Task: estimate the r²SCAN result for a Ga atom (bonded to 4 O at 1.81 to 1.89 Å) (the 3rd highest in coupling of 3 such) in amorphous InGaZnO4 with a low mass density of 5.24 g cm⁻³ (defect-free, quenched sample 1) (remark: such values missed their lab check; a learned potential made the glass).
Answer: quadrupole coupling C_Q of ⁷¹Ga -15.3 MHz and field-gradient asymmetry η 0.71